First-principles data

## rhombohedral LaAlO3 (space group R-3c), interstitial N
DFT (r2SCAN) results
remark: the spin is unsure; a lower state may be missing
N site-projected magnetic moment inside the PAW augmentation sphere, defect charge 0: 0.43 μB